At the transition-state theory on optB88-vdW//r2SCAN+rVV10 (no better than guessing on published processes) level, the initial uptake of tetrakis(tert-butoxo)hafnium after the inhibitor pyridine (100 Pa; a layer with a one-molecule gap in each cell wherever it stays) on bare Cu(111) surface versus an amorphous Si<sub>3</sub>N<sub>4</sub> surface with 4.3 NH<sub>2</sub> per nm² and 4.3 NH per nm² (precursor partial pressure 10 Pa) (remark: r2SCAN+rVV10 missed its lab check on sticking probabilities; first steps on ideal surfaces, not a film's selectivity; one patch of a glass that a learned potential made; the limits are for a further step that takes 1 s or no time; the slab has a lower form; this approach missed its lab check on selectivity; uptake on Cu(111) is rough) shows a lower bound on the orders of magnitude by which uptake is faster on Cu(111) than on Si<sub>3</sub>N<sub>4</sub> at 250 °C of -3.7, a lower bound on the orders of magnitude by which uptake is faster on Cu(111) than on Si<sub>3</sub>N<sub>4</sub> at 350 °C of -4.7, an upper limit of log10 of the uptake rate on Cu(111) over that on Si<sub>3</sub>N<sub>4</sub> at 250 °C of -0.7 and an upper limit of log10 of the uptake rate on Cu(111) over that on Si<sub>3</sub>N<sub>4</sub> at 350 °C of -0.3.